PET-OMat-S (machine-learned potential) run on β-molybdenum monoboride (Cmcm, no. 63), ε_biax = +1% in the (010) plane finished: total energy per atom referenced to zero strain = 3.142 meV atom⁻¹, average in-plane normal stress (+ tensile, − compressive) = 4.822 GPa
AM05 run on cobalt platinum silicide (CoPt3Si8) (Pm-3m, no. 221) finished: calculated energy band gap = 0.00 eV
SevenNet-l3i5 (machine-learned potential) run on Nb5Ni (P4/mmm) finished: E_f = -0.03 eV atom⁻¹
v2-sregTM run on hafnium zirconium ruthenium nitride (Hf2ZrRuN4) (P4mm, no. 99) finished: average DOS within approximately ±0.2 eV of the Fermi level = 0.350 states/eV per atom